DFT results

According to r²SCAN with HSE06 band edges, Cr in an interstitial position in α-quartz silicon(IV) oxide (space group P3_221, trigonal) (dopant-favourable growth limit, μ_Cr − μ_Cr(elemental) = 0 eV) (remark: a lower state may be missing; not checked against measurements) has a defect formation energy of the +1 charge state for EF at the valence band edge of -1.47 eV, a defect formation energy of the 0 charge state for EF at the valence band edge of 4.47 eV, a defect formation energy of the -1 charge state for EF at the valence band edge of 11.71 eV, a defect formation energy of the -2 charge state for EF at the valence band edge of 18.94 eV and a formation energy (EF = Eg/2) of 2.42 eV.